DFT results

formula	symmetry	system	method	result	experimental value
HfZrSSe3	P2/m	-	r²SCAN+D3(BJ)	lattice parameter a 6.471 Å; unit cell dimension b 3.738 Å; lattice parameter c 12.26 Å	-
PtRhV₂	No. 65	-	r²SCAN	lattice parameter a 5.397 Å; unit cell dimension b 7.536 Å; lattice parameter c 2.692 Å	-
MoSe₂Te₂V	No. 187	point defect Sb_V, 1 in 4	r²SCAN+D3(BJ)	lattice parameter a 3.525 Å; lattice parameter c 13.11 Å; mean distance between the dopant and its 6 nearest neighbours 2.711 Å; ΔV/V (per-atom volumes) 3.011 %	-
AlIrMgZr	No. 216	point defect Y_Zr, 1 in 8	r²SCAN	lattice parameter a 6.446 Å; mean distance between the dopant and its 8 nearest neighbours 2.850 Å; ΔV/V (per-atom volumes) 1.224 %	-
breyite (CaO₃Si)	No. 2	-	r²SCAN	lattice parameter a 6.664 Å; unit cell dimension b 6.707 Å; lattice parameter c 9.286 Å	-
B₂Fe₆Ge	No. 71	point defect Ga_B (next to 1 B and 8 Fe), 1 in 8	GGA-PBEsol	lattice parameter a 6.656 Å; unit cell dimension b 6.961 Å; lattice parameter c 7.816 Å; mean distance between the dopant and its 9 nearest neighbours 2.288 Å; ΔV/V (per-atom volumes) 3.804 %	-
CsY2F7	Cmmm	-	HSE	lattice parameter a 7.016 Å; unit cell dimension b 11.62 Å; lattice parameter c 4.392 Å	-
AlAu₅Cu₄	No. 123	point defect Pd_Au (next to 2 Au and 8 Cu), 1 in 20	r²SCAN	lattice parameter a 3.186 Å; lattice parameter c 14.50 Å; mean distance between the dopant and its 10 nearest neighbours 2.682 Å; ΔV/V (per-atom volumes) -0.482 %	-
tetragonal rutile O₂Sn	-	point defect Li_Sn, 1 in 8	r²SCAN	lattice parameter a 4.777 Å; lattice parameter c 3.205 Å; mean distance between the dopant and its 6 nearest neighbours 2.098 Å; ΔV/V (per-atom volumes) 0.389 %	-
Al₃InN₆Sc₂	No. 164	-	r²SCAN	lattice parameter a 3.049 Å; lattice parameter c 14.93 Å	-
AlNbO₄	No. 15	-	HSE	lattice parameter a 6.269 Å; unit cell dimension b 10.10 Å; lattice parameter c 4.685 Å; mass density 5.437 g/cc; average nearest-neighbor distance ⟨dNN⟩ 1.842 Å; lattice angle β of the conventional cell 130.8 deg	-
open-framework Si (Si24)	-	point defect Co_Si (site 1 of 3), 1 in 60	r²SCAN	lattice parameter a 3.807 Å; unit cell dimension b 10.72 Å; lattice parameter c 12.71 Å; mean distance between the dopant and its 4 nearest neighbours 2.278 Å; ΔV/V (per-atom volumes) -0.441 %	-
AuP₈Pd₃	No. 148	point defect S_P (next to 1 P and 3 Pd), 3.12% S	r²SCAN	lattice parameter a 8.219 Å; lattice parameter c 10.03 Å; mean distance between the dopant and its 4 nearest neighbours 2.414 Å; ΔV/V (per-atom volumes) 0.405 %	-
BiIn₂SbTe₆	No. 6	-	r²SCAN+D3(BJ)	lattice parameter a 7.440 Å; unit cell dimension b 4.300 Å; lattice parameter c 10.51 Å; mass density 6.742 g/cc; average nearest-neighbor distance ⟨dNN⟩ 2.969 Å; lattice angle β of the conventional cell 103.8 deg	-
Chevrel-phase Mo₃Se₄	-	point defect Te_Se (3-fold site), 6.25% Te	r²SCAN	lattice parameter a 9.828 Å; lattice parameter c 11.28 Å; mean distance between the dopant and its 3 nearest neighbours 2.739 Å; ΔV/V (per-atom volumes) 1.748 %	-
OZr₃	No. 182	point defect Mo_Zr, 1 in 18	r²SCAN	lattice parameter a 5.626 Å; lattice parameter c 5.170 Å; mean distance between the dopant and its 2 nearest neighbours 2.201 Å; ΔV/V (per-atom volumes) -1.737 %	-
Al₇N₄P₃	No. 8	point defect O_P (site 3 of 3), 1 in 6	r²SCAN	lattice parameter a 14.67 Å; unit cell dimension b 3.325 Å; lattice parameter c 8.257 Å; ΔV/V (per-atom volumes) -3.009 %	-
BaIn₃Pt	No. 107	-	r²SCAN	lattice parameter a 4.819 Å; lattice parameter c 11.65 Å; mass density 8.306 g/cc; average nearest-neighbor distance ⟨dNN⟩ 2.880 Å; shortest nearest-neighbor distance 2.671 Å	-
Te₈TiZr₃	No. 166	-	r²SCAN+D3(BJ)	lattice parameter a 7.867 Å; lattice parameter c 20.83 Å; mass density 5.991 g/cc; average nearest-neighbor distance ⟨dNN⟩ 2.842 Å; mean interlayer d-spacing 6.942 Å	-
2H-SnS2	P-3m1	-	r²SCAN+D3(BJ)	lattice parameter a 3.658 Å; lattice parameter c 5.939 Å	a = 3.639, c = 5.868 Å (berndtite C6)
Al₃Cr₄	No. 139	-	GGA-PBEsol	lattice parameter a 2.954 Å; lattice parameter c 20.15 Å	-
HfMgO₆Y₂	No. 146	point defect Se_O (site 1 of 2), 1 in 24	HSE	lattice parameter a 5.591 Å; lattice parameter c 14.69 Å; mean distance between the dopant and its 4 nearest neighbours 2.589 Å; ΔV/V (per-atom volumes) 4.430 %	-
B₄Mg	No. 62	point defect Bi_Mg, 1 in 8	r²SCAN	lattice parameter a 5.469 Å; unit cell dimension b 4.413 Å; lattice parameter c 7.596 Å; mean distance between the dopant and its 5 nearest neighbours 2.588 Å; ΔV/V (per-atom volumes) 3.215 %	-
corundum-type O₃Ti₂	-	point defect Pb_Ti, 1 in 16	r²SCAN	lattice parameter a 5.172 Å; lattice parameter c 13.76 Å; mean distance between the dopant and its 6 nearest neighbours 2.403 Å; ΔV/V (per-atom volumes) 3.008 %	-